Calculated properties

C14H17N3O4 (P-1, no. 2); r2SCAN+rVV10; electrons per atom (filled shells, C 2p): 2.7; band centre from the valence band top (filled shells, C 2p): -5.13 eV; electrons per atom (filled shells, H 1s): 0.6; band centre from the valence band top (filled shells, H 1s): -6.20 eV; electrons per atom (filled shells, O 2p): 4.7; band centre from the valence band top (filled shells, O 2p): -4.11 eV
WPd6Zn (P4/mmm); r²SCAN; electrons per atom (filled shells, W 5d): 4.7; band centre from the Fermi level (filled shells, W 5d): -3.70 eV; electrons per atom (filled shells, Pd 4d): 9.3; band centre from the Fermi level (filled shells, Pd 4d): -3.38 eV; electrons per atom (filled shells, Zn 3d): 10; band centre from the Fermi level (filled shells, Zn 3d): -7.27 eV
Tl2EuSr (P4/mmm, no. 123); r²SCAN; electrons per atom (filled shells, Eu 5d): 1.5; band centre from the Fermi level (filled shells, Eu 5d): -2.81 eV; electrons per atom (filled shells, Eu 4f): 6.9; band centre from the Fermi level (filled shells, Eu 4f): -0.42 eV; electrons per atom (filled shells, Tl 6s): 1.5; band centre from the Fermi level (filled shells, Tl 6s): -6.59 eV
CuRhNiSr (R3m, no. 160); r²SCAN; electrons per atom (filled shells, Ni 3d): 8.9; band centre from the Fermi level (filled shells, Ni 3d): -1.57 eV; electrons per atom (filled shells, Rh 4d): 8.7; band centre from the Fermi level (filled shells, Rh 4d): -2.36 eV; electrons per atom (filled shells, Cu 3d): 9.8; band centre from the Fermi level (filled shells, Cu 3d): -2.89 eV
MnFr2Cl4 (I4/mmm, no. 139); r2SCAN+U+rVV10; electrons per atom (filled shells, Mn 3d): 5.2; band centre from the valence band top (filled shells, Mn 3d): -2.56 eV; electrons per atom (filled shells, Cl 3p): 5.7; band centre from the valence band top (filled shells, Cl 3p): -1.69 eV
La2FeGaO6 (P21/c); r2SCAN+U; electrons per atom (filled shells, La 5d): 1.1; band centre from the valence band top (filled shells, La 5d): -3.03 eV; electrons per atom (filled shells, La 4f): 0.2; band centre from the valence band top (filled shells, La 4f): -2.18 eV; electrons per atom (filled shells, Fe 3d): 5.6; band centre from the valence band top (filled shells, Fe 3d): -5.80 eV
SnIn4Sr5 (P4/mmm, no. 123); r²SCAN; electrons per atom (filled shells, Sn 5p): 3.6; band centre from the Fermi level (filled shells, Sn 5p): -1.62 eV
Sn(OH)Cl (C2/m); r2SCAN+rVV10; electrons per atom (filled shells, Sn 5s): 1.8; band centre from the valence band top (filled shells, Sn 5s): -4.21 eV; electrons per atom (filled shells, Sn 5p): 1.1; band centre from the valence band top (filled shells, Sn 5p): -3.44 eV; electrons per atom (filled shells, O 2p): 5.0; band centre from the valence band top (filled shells, O 2p): -4.96 eV
Zn2CoY2 (C2/m, no. 12); r²SCAN; electrons per atom (filled shells, Y 4d): 2.4; band centre from the Fermi level (filled shells, Y 4d): -1.76 eV; electrons per atom (filled shells, Co 3d): 7.9; band centre from the Fermi level (filled shells, Co 3d): -1.89 eV; electrons per atom (filled shells, Zn 3d): 9.9; band centre from the Fermi level (filled shells, Zn 3d): -7.26 eV
Sb2OSe2 (C2/m); r2SCAN+rVV10; electrons per atom (filled shells, Sb 5s): 1.8; band centre from the valence band top (filled shells, Sb 5s): -7.60 eV; electrons per atom (filled shells, Sb 5p): 2.0; band centre from the valence band top (filled shells, Sb 5p): -3.30 eV; electrons per atom (filled shells, O 2p): 5.0; band centre from the valence band top (filled shells, O 2p): -3.93 eV
PdY4O7 (P-1, no. 2); r²SCAN; electrons per atom (filled shells, Y 4d): 1.2; band centre from the valence band top (filled shells, Y 4d): -2.73 eV; electrons per atom (filled shells, Pd 4d): 8.5; band centre from the valence band top (filled shells, Pd 4d): -2.28 eV; electrons per atom (filled shells, O 2p): 4.9; band centre from the valence band top (filled shells, O 2p): -2.30 eV
Ag2Pu2O7 (C2/m); r2SCAN+U; electrons per atom (filled shells, O 2p): 4.5; band centre from the valence band top (filled shells, O 2p): -3.22 eV
CuLa3N (P4/mbm, no. 127); r2SCAN+rVV10; electrons per atom (filled shells, N 2p): 3.9; band centre from the Fermi level (filled shells, N 2p): -3.04 eV
SnAl4Ga3Ba2 (P-4m2, no. 115); r²SCAN; electrons per atom (filled shells, Al 3p): 2.2; band centre from the Fermi level (filled shells, Al 3p): -3.54 eV; electrons per atom (filled shells, Sn 5s): 1.3; band centre from the Fermi level (filled shells, Sn 5s): -7.75 eV; electrons per atom (filled shells, Sn 5p): 2.9; band centre from the Fermi level (filled shells, Sn 5p): -3.46 eV
C16H32N8O4PtS4 (P-1, no. 2); r2SCAN+rVV10; electrons per atom (filled shells, C 2p): 2.6; band centre from the valence band top (filled shells, C 2p): -6.38 eV; electrons per atom (filled shells, O 2p): 4.7; band centre from the valence band top (filled shells, O 2p): -4.15 eV; electrons per atom (filled shells, S 3p): 4.3; band centre from the valence band top (filled shells, S 3p): -3.18 eV
zircon-type lutetium orthoarsenate; r²SCAN; electrons per atom (filled shells, As 4p): 1.2; band centre from the valence band top (filled shells, As 4p): -4.48 eV; electrons per atom (filled shells, O 2p): 4.9; band centre from the valence band top (filled shells, O 2p): -2.08 eV
AlRhZr (Pnma, no. 62); r²SCAN; electrons per atom (filled shells, Zr 4d): 2.9; band centre from the Fermi level (filled shells, Zr 4d): -2.56 eV; electrons per atom (filled shells, Rh 4d): 8.4; band centre from the Fermi level (filled shells, Rh 4d): -3.23 eV; electrons per atom (filled shells, Al 3p): 2.2; band centre from the Fermi level (filled shells, Al 3p): -3.17 eV
C8H6O6Pb (P-1, no. 2); r2SCAN+rVV10; electrons per atom (filled shells, C 2p): 2.5; band centre from the valence band top (filled shells, C 2p): -5.14 eV; electrons per atom (filled shells, O 2p): 4.7; band centre from the valence band top (filled shells, O 2p): -3.81 eV
ZnAu3Mg2 (P4/mmm, no. 123); r²SCAN; electrons per atom (filled shells, Au 5d): 9.8; band centre from the Fermi level (filled shells, Au 5d): -5.09 eV; electrons per atom (filled shells, Zn 3d): 10; band centre from the Fermi level (filled shells, Zn 3d): -7.89 eV
Pt2PbO4 (P-1, no. 2); r²SCAN; electrons per atom (filled shells, Pb 6s): 1.8; band centre from the Fermi level (filled shells, Pb 6s): -6.50 eV; electrons per atom (filled shells, Pb 6p): 1.0; band centre from the Fermi level (filled shells, Pb 6p): -3.99 eV; electrons per atom (filled shells, Pt 5d): 8.0; band centre from the Fermi level (filled shells, Pt 5d): -3.47 eV
double perovskite IrYSr2O6 (P21/c, no. 14); r²SCAN; electrons per atom (filled shells, Y 4d): 1.4; band centre from the Fermi level (filled shells, Y 4d): -4.02 eV; electrons per atom (filled shells, Ir 5d): 6.3; band centre from the Fermi level (filled shells, Ir 5d): -4.69 eV; electrons per atom (filled shells, O 2p): 5.0; band centre from the Fermi level (filled shells, O 2p): -3.63 eV
NaAc2PaSe6 (R3); r2SCAN+rVV10; electrons per atom (filled shells, Se 4p): 4.5; band centre from the valence band top (filled shells, Se 4p): -1.29 eV
Ag3Cu2PuO6 (C2/m); r2SCAN+U; electrons per atom (filled shells, Pu 5f): 4.8; band centre from the valence band top (filled shells, Pu 5f): -2.12 eV; electrons per atom (filled shells, O 2p): 4.9; band centre from the valence band top (filled shells, O 2p): -3.83 eV
G-phase Co16Zr6Ge7; r²SCAN; electrons per atom (filled shells, Ge 4p): 3.2; band centre from the Fermi level (filled shells, Ge 4p): -4.29 eV